B3LYP-D4/C-PCM with 12 explicit outer waters predicts that the [Mn(C3H4N2)2(H2O)4]2+ cation in aqueous media (octahedral, sextet, ligand bound by 2 ring N, protonated at ring N ×2; ligand, in any protonation state: pyrazole) has an average Mn–N(ring) bond length of 2.236 angstrom, a mean Mn–O(water) bond distance of 2.237 angstrom, a count of donated hydrogen bonds to outer-sphere water of 10 and a number of hydrogen bonds donated to the solute by outer-shell water molecules of 3.